| compound | theory | remark | result |
|---|---|---|---|
| the reaction AlH2I* → AlH2* + I* on Al-terminated θ-CuAl2(001) | rev-vdW-DF2 | - | d(Al–I) at the transition state for the bond being cleaved 3.98 angstrom; magnitude of the imaginary vibrational wavenumber at the saddle point, slab kept rigid 19 1/cm; net QTAIM charge on the adsorbate in the transition state -0.59 e; zero-point energy contribution to the forward activation barrier -0.02 eV |
| AlClI₃(a) → AlClI₂(a) + I(a) on NiAl(110)-Al/Ni | rev-vdW-DF2 | the saddle has no imaginary mode on a rigid slab | d(Al–I) at the transition state for the bond being cleaved 3.29 angstrom; net QTAIM charge on the adsorbate in the transition state -0.47 e; zero-point energy contribution to the forward activation barrier 0.00 eV |
| the reaction AlBrI* → AlBr* + I* on Al-terminated Al3Ti(110) | rev-vdW-DF2 | - | d(Al–I) at the transition state for the bond being cleaved 3.33 angstrom; magnitude of the imaginary vibrational wavenumber at the saddle point, slab kept rigid 25 1/cm; net QTAIM charge on the adsorbate in the transition state -0.83 e; zero-point energy contribution to the forward activation barrier -0.01 eV |
| I atom transfer from adsorbed AlCl₂I to the Al-terminated Al₃Ta(110) surface, leaving AlCl₂* | rev-vdW-DF2 | - | d(Al–I) at the transition state for the bond being cleaved 4.90 angstrom; magnitude of the imaginary vibrational wavenumber at the saddle point, slab kept rigid 18 1/cm; net QTAIM charge on the adsorbate in the transition state -1.09 e; zero-point energy contribution to the forward activation barrier -0.01 eV |